Computed values

H$_{2}$ adsorbed on the Mo(321) surface precovered with 10.8 × 10^14 F atoms/cm², surface cell area 1.11 nm²; optB88-vdW//rev-vdW-DF2 (remark: a rough estimate, and no saddle); energy to press the molecule through the layer, relative to the gas: 0.39 eV
H2 adsorbed on Ru(0001) precovered with 2.5 chd per nm², 1.59 nm² cell, chd: 1,3-cyclohexadiene; r2SCAN+rVV10//rev-vdW-DF2 (remark: a rough estimate, and no saddle); energy to press the molecule through the layer, relative to the gas: 0.09 eV
SiH4 adsorbed on Si-terminated C54-TiSi2(111) precovered with 3.7 N(CH3)2 per nm², 1.36 nm² cell; optB88-vdW//rev-vdW-DF2 (remark: a rough estimate, and no saddle); energy to press the molecule through the layer, relative to the gas: 0.10 eV